Q: What does r2SCAN give for Nb2FeNiLaCa2SrO12 in Cc?
A: The elastic shear modulus is 80 GPa and the Young's modulus is 204 GPa.

Q: What does r2SCAN give for Co4ThLaB4 in P4/mmm?
A: The elastic shear modulus is 98 GPa and the Young's modulus is 244 GPa.

Task: estimate the r²SCAN+U result for MoSbO4 in P-421m.
Answer: elastic shear modulus 91 GPa and Young's modulus 238 GPa

Task: estimate the r2SCAN result for ScPbF7 in P-1.
Answer: elastic shear modulus 26 GPa and Young's modulus 60 GPa